monoclinic ScGaInAlN4 in Pm, no. 6, (1+1) SL; PBEsol; volume per atom 12.8 Å³/atom